Calculated properties

Crystal & System & Functional & Remark & I_IR per cell (E ⊥ surface) [km/mol] \\
\hline
α-cristobalite SiO2(101) with 4.9 single silanols per nm² & band of the bend of CH bonded to two C and Ir (the 4th highest in wavenumber of 5 such; 2 modes per cell) at the reacting site after the step O-H* + Ir(MeCp)(chd) → O-Ir(chd)* + MeCpH (chd = 1,3-cyclohexadiene), 1.6 nm² cell & r2SCAN+rVV10 & not checked against measurements; the product may have lower forms & 24 \\